Calculated properties

With SCAN, we obtain for delta-WN in P-6m2 a near-Fermi-level density of states (DOS, window half-width ≈ 0.2 eV) of 0.486 states/eV per atom and a mean Fermi velocity ⟨vF⟩ of 7.400 10⁵ m/s. Calculations on MoVB2 in I41md with WC yield a near-Fermi-level density of states (DOS, window half-width ≈ 0.2 eV) of 0.439 states/eV per atom. With PBEsol+SOC, we obtain for Sn2AuNi5 in Amm2, #38 (-4.5% strain along the [010] axis, no transverse cell relaxation) a near-Fermi-level density of states (DOS, window half-width ≈ 0.2 eV) of 0.516 states/eV per atom. Calculations on MoNbSSe3 in P3m1, #156 (uniaxial strain ε = +2% along [1-100]) with GFN1-xTB (tight binding) yield a near-Fermi-level density of states (DOS, window half-width ≈ 0.2 eV) of 0.789 states/eV per atom, a strain energy Es of 2.262 meV per atom and a uniaxial stress (tension positive) of 1.883 GPa.